Ba$_{3}$Hf$_{2}$O$_{7}$ [#139], Nb$_\text{Hf}$ center; r²SCAN with HSE06 band edges (remark: further charges may be stable); (0/+) donor level above the valence band 4.08 eV; (0/+) donor level below the conduction band 1.11 eV; (−/0) acceptor level below the conduction band 0.53 eV; (2−/−) double acceptor level below the conduction band 0.28 eV
ternary skutterudite Rh$_{2}$Ge$_{3}$Se$_{3}$ [#148], F$_\text{Se}$ center, 18f lattice site located at 0.02, 0.19, 0.33; HSE06 (remark: further charges may be stable); (−/+) transition level above the valence band 0.70 eV; (−/+) transition level below the conduction band 0.27 eV
B1 CdO, Ni$_\text{Cd}$ center; HSE06 (remark: further charges may be stable); (+/2+) double donor level above the valence band 0.41 eV; (+/2+) double donor level below the conduction band 0.49 eV
4H-SiC, Na$_\text{C}$ center, 2b site (1/3, 2/3, 0.44); r²SCAN with HSE06 band edges; (2+/3+) triple donor level above the valence band 1.14 eV; (2+/3+) triple donor level below the conduction band 2.00 eV
Cu$_{2}$ZnIn$_{2}$S$_{5}$ [#8], v$_\text{Cu}$ center, 2a site at (0.2, 0, 0.2); DD-RSH-CAM; (−/0) acceptor level above the valence band 0.81 eV; (−/0) acceptor level below the conduction band 0.85 eV
chalcopyrite CuInTe$_{2}$, Te$_\text{In}$ center; HSE06; (0/+) donor level above the valence band 0.23 eV; (0/+) donor level below the conduction band 0.80 eV; (−/0) acceptor level above the valence band 0.52 eV; (−/0) acceptor level below the conduction band 0.50 eV
cubic antiperovskite Ca$_{3}$BiN, N$_\text{i}$ center; DD-RSH-CAM; (0/+) donor level above the valence band 0.60 eV; (0/+) donor level below the conduction band 0.48 eV; (−/0) acceptor level above the valence band 0.77 eV; (−/0) acceptor level below the conduction band 0.31 eV
Ag$_{2}$ZnSnS$_{4}$ [#121], v$_\text{Zn}$ center; HSE06; (0/+) donor level above the valence band 0.04 eV; (0/+) donor level below the conduction band 1.30 eV